DFT results

crystal & case & functional & remark & result \\
\hline
gas-phase reaction Si(NHtBu)(NMe2)3 → Si(NMe2)3 + NHtBu & - & ωB97M(2)//PBE0-D3(BJ) & not checked against measurements & bond dissociation enthalpy at 298 K 443.9 kJ/mol \\
gas-phase reaction InCl(NMe2)2 → InCl(NMe2) + NMe2 & - & ωB97M(2)//PBE0-D3(BJ) & not checked against measurements; a structure keeps a stray imaginary mode & bond dissociation enthalpy at 298 K 233.6 kJ/mol \\
gas-phase reaction W(CO)5(N2) → W(CO)4(N2) + CO & - & r²SCAN-D4//PBE0-D3(BJ) & this method missed its lab check & bond dissociation enthalpy at 298 K 195.2 kJ/mol \\
gas-phase reaction SiEtF3 → SiF3 + Et & - & PBE0-D3(BJ) & - & bond dissociation enthalpy at 298 K 391.8 kJ/mol; reaction entropy at 298 K and 1 bar 185 J/(mol K) \\
gas-phase reaction Cu(hfac)2(AsH3) → Cu(hfac)2 + AsH3 & hfac: hexafluoroacetylacetonato & r²SCAN-D4//PBE0-D3(BJ) & this method missed its lab check & bond dissociation enthalpy at 298 K 21.0 kJ/mol \\
the gas-phase reaction PCl2(NHMe) → PCl2 + NHMe & - & PBE0-D3(BJ) & not checked against measurements & bond dissociation enthalpy at 298 K 311.5 kJ/mol; reaction entropy at 298 K and 1 bar 173 J/(mol K) \\
the gas-phase reaction BiMe2(OiPr) → BiMe2 + OiPr & - & ωB97M-V//PBE0-D3(BJ) & not checked against measurements & bond dissociation enthalpy at 298 K 253.4 kJ/mol; Gibbs energy of reaction at 298 K and 1 bar 201 kJ/mol; Gibbs energy of reaction at 500 K and 1 bar 164 kJ/mol; Gibbs energy of reaction at 700 K and 1 bar 127 kJ/mol \\
gas-phase reaction CCl → C + Cl & - & ωB97M-V//PBE0-D3(BJ) & - & bond dissociation enthalpy at 298 K 408.3 kJ/mol; Gibbs energy of reaction at 298 K and 1 bar 379 kJ/mol; Gibbs energy of reaction at 500 K and 1 bar 358 kJ/mol; Gibbs energy of reaction at 700 K and 1 bar 337 kJ/mol \\
gas-phase reaction Ru(guan)2 → Ru(guan) + guan & guan: N,N'-diisopropyl-2-dimethylamidoguanidinato & ωB97M-V//PBE0-D3(BJ) & not checked against measurements; a ground state's spin is unsure & bond dissociation enthalpy at 298 K 440.7 kJ/mol; Gibbs energy of reaction at 298 K and 1 bar 368 kJ/mol; Gibbs energy of reaction at 500 K and 1 bar 319 kJ/mol; Gibbs energy of reaction at 700 K and 1 bar 270 kJ/mol \\
gas-phase reaction GaF3(NHMe2) → GaF3 + HNMe2 & - & ωB97M-V//PBE0-D3(BJ) & this method missed its lab check & bond dissociation enthalpy at 298 K 176.0 kJ/mol; Gibbs energy of reaction at 298 K and 1 bar 129 kJ/mol; Gibbs energy of reaction at 500 K and 1 bar 96 kJ/mol; Gibbs energy of reaction at 700 K and 1 bar 64 kJ/mol \\
gas-phase reaction ZnH2 → ZnH + H & - & PBE0-D3(BJ) & - & bond dissociation enthalpy at 298 K 315.1 kJ/mol; reaction entropy at 298 K and 1 bar 118 J/(mol K) \\
gas-phase reaction AuMe3(PMe3) → AuMe3 + PMe3 & - & PBE0-D3(BJ) & this method missed its lab check & bond dissociation enthalpy at 298 K 181.9 kJ/mol; reaction entropy at 298 K and 1 bar 180 J/(mol K) \\
gas-phase reaction InCl2(NEtMe) → InCl2 + NEtMe & - & CCSD(T)//PBE0-D3(BJ) & not checked against measurements & bond dissociation enthalpy at 298 K 240.5 kJ/mol \\
gas-phase reaction MoF2Cl3 → MoFCl3 + F & - & r²SCAN-D4//PBE0-D3(BJ) & - & bond dissociation enthalpy at 298 K 371.4 kJ/mol \\
gas-phase reaction InF2Cl → InFCl + F & - & CCSD(T)//PBE0-D3(BJ) & not checked against measurements & bond dissociation enthalpy at 298 K 431.1 kJ/mol \\
gas-phase reaction W(iPr)Cl5 → WCl5 + iPr & - & r²SCAN-D4//PBE0-D3(BJ) & spin-orbit coupling is treated only roughly & bond dissociation enthalpy at 298 K 74.5 kJ/mol \\
gas-phase reaction Co(acac)(C4H6) → Co(acac) + butadiene & C4H6: butadiene, acac: acetylacetonato & r²SCAN-D4//PBE0-D3(BJ) & not checked against measurements; a ground state's spin is unsure & bond dissociation enthalpy at 298 K 231.9 kJ/mol \\
the gas-phase reaction CoBr → Co + Br & - & ωB97M-V//PBE0-D3(BJ) & - & bond dissociation enthalpy at 298 K 290.2 kJ/mol; Gibbs energy of reaction at 298 K and 1 bar 260 kJ/mol; Gibbs energy of reaction at 500 K and 1 bar 240 kJ/mol; Gibbs energy of reaction at 700 K and 1 bar 219 kJ/mol \\
gas-phase reaction TiF4 → TiF3 + F & - & PBE0-D3(BJ) & - & bond dissociation enthalpy at 298 K 543.2 kJ/mol; reaction entropy at 298 K and 1 bar 153 J/(mol K) \\
the gas-phase reaction Sr(dmap)2 → Sr(dmap) + dmap & dmap: 1-dimethylamino-2-propoxo & PBE0-D3(BJ) & not checked against measurements & bond dissociation enthalpy at 298 K 404.9 kJ/mol; reaction entropy at 298 K and 1 bar 218 J/(mol K) \\
the gas-phase reaction BiH2(NMe2) → BiH2 + NMe2 & - & CCSD(T)//PBE0-D3(BJ) & not checked against measurements & bond dissociation enthalpy at 298 K 170.5 kJ/mol \\
gas-phase reaction SiCl3(NHEt) → SiCl3 + NHEt & - & PBE0-D3(BJ) & not checked against measurements & bond dissociation enthalpy at 298 K 413.5 kJ/mol; reaction entropy at 298 K and 1 bar 176 J/(mol K) \\
gas-phase reaction TiCl3(SMe) → TiCl3 + SMe & - & ωB97M-V//PBE0-D3(BJ) & not checked against measurements; unsure, as CCSD(T) disagrees & bond dissociation enthalpy at 298 K 233.4 kJ/mol; Gibbs energy of reaction at 298 K and 1 bar 191 kJ/mol; Gibbs energy of reaction at 500 K and 1 bar 160 kJ/mol; Gibbs energy of reaction at 700 K and 1 bar 130 kJ/mol \\
gas-phase reaction IrCl(CO)2 → Ir(CO)2 + Cl & - & CCSD(T)//PBE0-D3(BJ) & not checked against measurements; spin-orbit coupling is treated only roughly & bond dissociation enthalpy at 298 K 377.0 kJ/mol \\
gas-phase reaction HfI(OMe)3 → Hf(OMe)3 + I & - & r²SCAN-D4//PBE0-D3(BJ) & not checked against measurements & bond dissociation enthalpy at 298 K 367.4 kJ/mol \\
gas-phase reaction SiMe3(hmds) → SiMe3 + hmds & hmds: bis(trimethylsilyl)amido & CCSD(T)//PBE0-D3(BJ) & not checked against measurements & bond dissociation enthalpy at 298 K 460.4 kJ/mol \\
gas-phase reaction AsH2(NH2) → AsH2 + NH2 & - & ωB97M-V//PBE0-D3(BJ) in PySCF & not checked against measurements & bond dissociation enthalpy at 298 K 273.5 kJ/mol \\
the gas-phase reaction ZrF3(OH) → ZrF3 + OH & - & ωB97M-V//PBE0-D3(BJ) & not checked against measurements & bond dissociation enthalpy at 298 K 538.8 kJ/mol; Gibbs energy of reaction at 298 K and 1 bar 496 kJ/mol; Gibbs energy of reaction at 500 K and 1 bar 468 kJ/mol; Gibbs energy of reaction at 700 K and 1 bar 440 kJ/mol \\
gas-phase reaction ZrI → Zr + I & - & ωB97M(2)//PBE0-D3(BJ) & not checked against measurements; spin-orbit coupling is treated only roughly; a ground state's spin is unsure & bond dissociation enthalpy at 298 K 314.6 kJ/mol \\
gas-phase reaction GaH2(OiPr) → GaH(OiPr) + H & - & PBE0-D3(BJ) & not checked against measurements & bond dissociation enthalpy at 298 K 317.9 kJ/mol; reaction entropy at 298 K and 1 bar 115 J/(mol K) \\
gas-phase reaction LaCl3(AsH3) → LaCl3 + AsH3 & - & CCSD(T)//PBE0-D3(BJ) & not checked against measurements & bond dissociation enthalpy at 298 K 57.1 kJ/mol \\
gas-phase reaction GaCl(NH2)2 → GaCl(NH2) + NH2 & - & r²SCAN-D4//PBE0-D3(BJ) & not checked against measurements & bond dissociation enthalpy at 298 K 346.4 kJ/mol \\